With r²SCAN on r²SCAN+rVV10 geometries, we obtain for an F atom (bonded to Si; F-Si 1.69 Å; one of 3 alike) of intact adsorbed SiF4 on amorphous Al2O3 with a surface OH density of 7.2 nm⁻² (coverage 0.90 per nm²) (remark: one small patch, and a learned potential made the glass; the surface is metastable, as it has a lower form; a bond of the surface opens) a ground-state partial charge on F from Bader analysis of -0.87 e, a Bader charge on F in the core-hole state, including the charge of the hole of -0.06 e, a number of electrons gained by the adsorbate on core-hole formation from Bader analysis, which overestimates the charge transfer of 0.12 and an initial-state ΔBE(F 1s) range across like atoms (max − min) of 0.43 eV.
Calculations on the reaction N-H* + Hf(NEtMe)4 → N-Hf(NEtMe)3* + HNEtMe (Hf(NEtMe)4 = tetrakis(ethylmethylamido)hafnium) on AlN(0001) fully covered by NH2 and NH3 in a 3:1 ratio, one per top Al site (1.00 nm² cell, gas at 10 Pa) with transition-state theory on ωB97M-V//r²SCAN+rVV10 (remark: r2SCAN+rVV10 missed its lab check on sticking probabilities; crowded by its periodic images; the polar slab has an unscreened field) yield a log10 of the site-normalised net rate (s⁻¹) at 150 °C, parallel reactions not considered of -3.9, a log10 of the site-normalised net rate (s⁻¹) at 250 °C, parallel reactions not considered of -4.1, a log10 of the site-normalised net rate (s⁻¹) at 350 °C, parallel reactions not considered of -4.2 and a log10 of the site-normalised net rate (s⁻¹) at 450 °C, parallel reactions not considered of -4.3.
With LAK + Landauer transport, we obtain for Mo at the (10-12)[1-210] symmetric tilt grain boundary in hcp Ru (substituting for Ru, 5.84 solute atoms per nm²) (remark: the same calculation in r2SCAN missed its lab check on pure metals' clean boundaries; may not be converged) an excess specific resistance relative to the clean boundary of -0.008 fΩ m², a specific resistance of 0.542 fΩ m², a mean electron reflection probability of 48.6 % and an area-normalised Landauer conductance, G/A of 0.8972 ×10¹⁵ S/m².
With HSE06 on r²SCAN+rVV10 geometries, we obtain for polar orthorhombic Pca2₁ HfO2 with Al on an Hf site paired with a vacant O site at the 180° domain wall on (010) (with the tetragonal pattern kept and the polar layers in register, charge +1, defect at (0, 0, 0) and (0.25, -0.25, -0.25) of the non-polar parent's cell, 3-fold O site, one defect per 53 Å² of wall, wall moving with oxygen staying in its cation tetrahedron) (remark: not checked against measurements; uncorrected for its images' field, which can attract the wall) an activation energy of the single wall step that crosses the defect, taken in the easier direction of 0.073 eV, a domain-wall step barrier through the defect, harder direction of 0.074 eV, a highest overall energy barrier for domain-wall motion past the defect in the easier direction of 0.487 eV and an overall activation energy for the domain wall to cross the defect, harder direction of 0.670 eV.
With PBE0-D3(BJ)//ωB97X-D3(BJ), we obtain for the gas-phase ion-pair dissociation e⁻ + SnF3I → SnF2I⁺ + F⁻ + e⁻ (remark: not checked against measurements) a thermodynamic threshold (T = 0 K) of 10.11 eV.
Calculations on the gas-phase abstraction reaction of TaCl5 with SiCl3 to give TaCl4 and SiCl4 with collision theory for hard spheres 5 Å across (remark: not checked against measurements; no saddle was found, and the real rate may be far lower) yield a log10 of an upper limit on the rate constant (cm³ molecule⁻¹ s⁻¹) at 100 °C in the high-pressure limit of -9.7, a log10 of an upper limit on the rate constant (cm³ molecule⁻¹ s⁻¹) at 200 °C in the high-pressure limit of -9.6, a log10 of an upper limit on the rate constant (cm³ molecule⁻¹ s⁻¹) at 300 °C in the high-pressure limit of -9.6 and a log10 of an upper limit on the rate constant (cm³ molecule⁻¹ s⁻¹) at 400 °C in the high-pressure limit of -9.5.
With transition-state theory on optB88-vdW//r²SCAN+rVV10, we obtain for the reaction [C4H7O]* + Hf(NMe2)4 → NMe2* + [C4H7O]Hf(NMe2)3* (Hf(NMe2)4 = tetrakis(dimethylamido)hafnium) at a full inhibitor layer of butanal (bound by butanal → C4H7O* + H*; 3.8 per nm²) on clean C54-TiSi2(001) (1.57 nm² cell, gas at 10 Pa) (remark: not checked against measurements; from a constrained structure, not a true saddle; other bonds change too; the product can fall back, so it assumes a further step that takes 1 s; the slab has a lower form; with estimated vibrations) a log10 of the site-normalised net rate (s⁻¹) at 150 °C, parallel reactions not considered of -17.2, a log10 of the site-normalised net rate (s⁻¹) at 250 °C, parallel reactions not considered of -17.5 and a log10 of the site-normalised net rate (s⁻¹) at 350 °C, parallel reactions not considered of -17.7.
With harmonic transition-state theory on rev-vdW-DF2, we obtain for the reaction Hdmap* → dmap* + H* on Al/Ni-terminated NiAl(110) (Hdmap: 1-dimethylamino-2-propanol, dmap: 1-dimethylamino-2-propoxide) (remark: this method missed its lab check on barriers) a log10 of the forward rate constant in s⁻¹ at 200 °C of 10.1, a log10 of the forward rate constant in s⁻¹ at 300 °C of 10.4, a log10 of the forward rate constant in s⁻¹ at 400 °C of 10.7, a log10 of the reverse rate constant in s⁻¹ at 300 °C, per site at unit coverages of 3.9 and a log10 of the reaction probability per incident gas molecule at 300 °C of 0.0.
Calculations on Ni hopping between interstitial positions in MgO (magnesium oxide) (path: the lowest for long-range travel, charge 0) with HSE (remark: not checked against measurements) yield a ΔP_min, lowest principal value of the transition-state elastic dipole tensor less the orientational average of the ground-state one (P > 0 for expansion) of -5.8 eV, an intermediate principal component of the activation elastic dipole, saddle point minus orientation-averaged ground state (positive if it expands the crystal) of -2.1 eV and a max. principal value of the migration dipole tensor, transition state minus orientational average of the ground state (> 0 for expansion) of 5.0 eV.
With r²SCAN, we obtain for the coherent twin boundary on (111) in GaAs in F-43m (a rotation twin, under 2% tensile biaxial strain in the plane) an expansion normal to the fault plane of 0.021 Å and a potential energy offset for electrons across the fault, cation-face side minus anion-face side of 0.006 eV.
Calculations on a symmetric Σ = 11 [1-10] tilt boundary on the (113) plane of b.c.c. Fe with r²SCAN (remark: not checked against measurements; r2SCAN probably overstates its magnetism) yield a work of separation, W_sep of 3.80 J/m^2.
With HSE06 ΔSCF on HSE06+D3(BJ) geometries, we obtain for an O atom (bonded to 1 Si at 1.54 Å; 0.0 Å from the defect's centre; 0.7 Å into the amorphous SiO2 from the interface) at an O dangling bond (backed by one Si) (charge -1; 0.7 Å into the amorphous SiO2 from the interface) in a stack of non-crystalline SiO2 on top of a single MoS2 monolayer (remark: atoms' shifts narrowly missed their lab check; one small model of the interface) a ΔEB(O 1s) relative to the same atom in the defect-free system of -4.83 eV.
With HSE06 ΔSCF on r²SCAN geometries, we obtain for an In atom (with a share of the trapped electrons; neighbours O at 2.14, 2.19, 2.22, 2.29 and 2.53 Å; nearest metal Zn at 2.85 Å; 1.84 Å from the defect) at an O vacancy (charge 0; the missing O was bonded to 3 In and 1 Zn; nearest metals In at 1.8 Å, In at 2.0 Å, Zn at 2.1 Å, In at 2.6 Å and Ga at 3.3 Å) in In-Ga-Zn oxide (amorphous, 2:1:1 metal atomic ratio) (remark: not checked against measurements; a learned potential made the glass) a XPS chemical shift ΔEb of the In 3d level relative to its mean in the defect-free film of -0.65 eV.
Calculations on an O atom (bonded to 1 In and 2 Ga; 3.10 Å from the defect) at an O vacancy (charge 0; the missing O was bonded to 3 Ga; nearest metals Ga at 1.5 Å, Ga at 1.7 Å, Ga at 2.3 Å, Ga at 3.1 Å and Zn at 3.1 Å) in In-Ga-Zn oxide (amorphous, 1:4:1 metal atomic ratio) with r²SCAN (remark: not checked against measurements; a learned potential made the glass; with the core hole its sign may differ) yield an initial-state O 1s core-level binding energy shift relative to the O average in the defect-free film of 0.17 eV and a change in the atom's initial-state O 1s binding energy on introducing the defect of 0.18 eV.
With HSE06 on r²SCAN geometries, we obtain for a Zn atom (bonded to 5 O; 2.74 Å from the defect) at interstitial H (charge +1; as a hydroxyl; nearest metals Ga at 2.3 Å, Zn at 2.5 Å, Zn at 2.5 Å, In at 2.6 Å and Zn at 2.7 Å) in amorphous InGaZnO4 (remark: such values missed their lab check; a learned potential made the glass) a ⁶⁷Zn NMR quadrupolar coupling parameter C_Q of -15.6 MHz.
Calculations on the (100) 180° DW in the tetragonal phase of PbTi0.833Zr0.167O3 (one random arrangement of 180 sites) with r²SCAN+rVV10 yield an a (single domain) of 3.923 Å and a single-domain lattice parameter c of 4.185 Å.
Calculations on the etch reaction LaF3(s) + CH3COOH(g) → LaF2(CH3COO)(g) + HF(g) of bulk crystalline LaF3 in P-3c1 with RPBE//r²SCAN+rVV10 (remark: only r2SCAN+rVV10 has a lab check's verdict) yield an overall reaction energy per atom removed of 2.33 eV.
Calculations on the etch step NF3(g) → F (on 1 Ti) + NF2 (on 1 Ti), where the NF2 is held only through its F, with no bond from its N to the surface (NF3 breaking its N-F bond) on TiO2 termination of the clean tetragonal SrTiO3(001) surface (1.21 nm² cell) with RPBE//r²SCAN+rVV10 (remark: not checked against measurements) yield a binding energy of the reactant on the surface before reaction (negative if bound) of 0.09 eV.
With r²SCAN+rVV10 on rev-vdW-DF2 geometries, we obtain for an ordered monolayer of the amine C10H6F17N (R-NH2 → RNH2*, R = 1H,1H,2H,2H-perfluorodecyl) on pristine W(110) (remark: not checked against measurements; a small difference, which magnifies errors) a differential reaction energy per molecule from 2.36 to 2.83 molecules/nm² (negative = favorable) of -2.5 eV and a differential reaction energy per molecule from 2.83 to 3.54 molecules/nm² (negative = favorable) of -1.4 eV.
With RPBE//rev-vdW-DF2, we obtain for the loss of one H atom from adsorbed CH3 to the Al/Rh-terminated RhAl(110) surface, leaving CH2* and H* a reaction barrier measured from the adsorbed reactant of 0.70 eV.
With PBEsol on r²SCAN+rVV10 geometries, we obtain for an orthorhombic (Pca2_1) Hf0.5Zr0.5O2(001) ferroelectric capacitor with W(110) electrodes at zero bias (8 cation planes thick, ordered alloy, bcc W strained to fit the film, abrupt single-domain model, polarization counted from cubic fluorite, with 1/6 O added for each outermost cation at its top interface, polarized toward the top interface) (remark: not checked against measurements) an Ez in the film (+z along the out-of-plane polarization) of 1.3 MV/cm.
With PBEsol ΔSCF on r²SCAN+rVV10 geometries, we obtain for a surface Rh atom (bonded to 9 Rh, and to Cl and Al of the adsorbate; 0.1 Å above the adsorbate-free surface's top heavy atom) beside the adsorbed product of the step AlCl3 → AlCl2* + Cl* on pristine Rh(111) (coverage 1.01 per nm²) (remark: its lab check passed, but had no case like this; the product may have lower forms) an EB(Rh 3d5/2) (EF = 0, calibrated to one experimental line) of 307.00 eV and a Rh 3d5/2 core-level shift with respect to the substrate line of -0.22 eV.
With r²SCAN, we obtain for an O vacancy (charge +1; the missing O was bonded to 3 In; nearest metals In at 2.0 Å, In at 2.2 Å, In at 2.8 Å, Ga at 3.3 Å and Ga at 3.9 Å) in In-Ga-Zn oxide (amorphous, 1:2:1 metal atomic ratio) (remark: not checked against measurements; a learned potential made the glass; this form is never the stable one in HSE06) a standard deviation of the complete electron paramagnetic resonance line shape from hyperfine coupling to indium, gallium and hydrogen nuclei of 315.9 mT, a standard deviation of the complete electron paramagnetic resonance line shape from hyperfine coupling to all indium, gallium and hydrogen nuclei but the single largest contributor of 107.0 mT and a spin PR (fraction of the ~170-atom supercell) of 0.052.
Calculations on Cu_i at the mixed-type threading dislocation (b = a+c) in GaN (gallium nitride) in P63mc (Burgers vector 1/3⟨11-23⟩, line along [0001], glide plane (1-100), lowest core structure found, one defect per 10.4 Å of line) with HSE06 on r²SCAN geometries (remark: not checked against measurements) yield an equilibrium charge state q at the dislocation core for EF = E_VBM + Eg/2 of 1 e, a lowest-formation-energy charge state in the bulk crystal, EF at midgap of 1 e and a Fermi level above the bulk VBM at which the defect at the core changes between charge states +1 and -1 of 1.89 eV.
Calculations on the HF-aided reaction of Si(NH2)2F-NHSiH3 (SiN cluster model) with liquid water to break the Si-N bond (3 further explicit waters, etchant at 1 mol/L, an alternative to the lowest path found, associative path) with r²SCAN-D4/SMD//B3LYP-D4 (remark: this method missed its lab check; ωB97M-V's Si-N barriers are far below those from measured etch rates) yield a ΔG‡ at 25 °C (maximum rise in G from the reactants or any prior minimum) of 36.5 kJ/mol.
Calculations on decomposition of adsorbed Ir(CH2CHCH2)(CO) to adsorbed Ir(CH2CHCH2) and adsorbed CO on Al/Ir-terminated IrAl(110) with rev-vdW-DF2 yield a transition-state Ir–C bond length for the bond being broken of 2.41 Å, an imaginary frequency of the transition state (magnitude, rigid slab) of 139 cm^-1, a net Bader charge on the adsorbate in the activated complex of -0.84 e and a ΔZPE‡ (forward) of -0.01 eV.
Calculations on one molecule of CO on freestanding holey graphene with one carbon hexagon removed and the 6 C atoms bordering the hole exchanged for N with HSE06-D3(BJ) on r²SCAN+rVV10 geometries (remark: r2SCAN+rVV10 missed its lab check on the few such cases measured; one such state, which may not be the lowest) yield an energy relative to the free gas (chemisorbed) of 0.43 eV.
With ωB97M-V//ωB97X-D3(BJ), we obtain for gaseous Ir(allyl)(CO)⁻ (anion of: (allyl)(carbonyl)iridium) a 2S+1 (ground state) of 2.
With rev-vdW-DF2, we obtain for an ordered monolayer of the phosphonic acid C12H27O3P (R-PO(OH)2 → RPO3H* + ½ H2, R = dodecyl) on pristine Ir(111) (3.93 molecules per nm², 1 per cell) (remark: this kind of calculation missed its lab check; such changes were mostly too negative) a work function shift relative to the uncoated surface of -2.08 eV.
Calculations on cleavage of hydrogen from surface-bound Si2H6, with SiH3SiH2 and H both staying adsorbed, on tetragonal WSi2(112) terminated by silicon with rev-vdW-DF2 (remark: this method missed its lab check) yield a reaction barrier measured from the adsorbed reactant of 0.28 eV and a transition-state energy referenced to the vapor-phase reactant of -0.11 eV.
With ωB97M-V//PBE0-D3(BJ), we obtain for the gas-phase reaction MoHBr4 → MoBr3 + HBr (remark: not checked against measurements) a reaction enthalpy at 298 K of 32.5 kJ/mol, a reaction Gibbs free energy at 298 K and 1 bar of -12 kJ/mol, a reaction Gibbs free energy at 500 K and 1 bar of -44 kJ/mol and a reaction Gibbs free energy at 700 K and 1 bar of -75 kJ/mol.
Calculations on the gas-phase dissociative electron attachment e⁻ + GaMe2(PH3) → GaMe(PH3) + CH3⁻ with PBE0-D3(BJ)//ωB97X-D3(BJ) (remark: not checked against measurements) yield a thermodynamic threshold (T = 0 K) of 1.73 eV.